Al-doped 4H-SiC (10^18.3 cm⁻³) grown at 1700 °C with an anion share of 1; r2SCAN; base-10 logarithm of the hole concentration per cm³: 17.67; supersaturation Δμ: -1.34 eV
SnSe:Na ([Na] = 10^19.6 cm⁻³, growth temperature 340 °C, anion share 1); r2SCAN; base-10 logarithm of the hole concentration per cm³: 19.71; acceptor energy level: 0.00104 eV; log10 of the compensating charge density in cm⁻³: 12.55; supersaturation Δμ: -0.118 eV